Computed values

a Si dangling bond (backed by three Si) with added H near the interface of SiO2 on Si0.75Ge0.25(001) strained to Si (0.8 Å into the Si0.75Ge0.25 from interface 2) was studied in r2SCAN (remark: one site in one model; a lower structure may be missing; the same calculation in HSE06 missed its lab check), where its Eb (>0 bound) vs. interstitial H at 8.3 Å in Si0.75Ge0.25, EF = E_VBM(Si0.75Ge0.25) equals 2.33 eV, its binding energy (bound if positive) versus interstitial H at a depth of 8.3 Å in Si0.75Ge0.25, Fermi energy at mid-gap of Si0.75Ge0.25 equals 2.54 eV and its binding energy (bound if positive) versus interstitial H at a depth of 8.3 Å in Si0.75Ge0.25, Fermi energy at the CBM of Si0.75Ge0.25 equals 2.12 eV.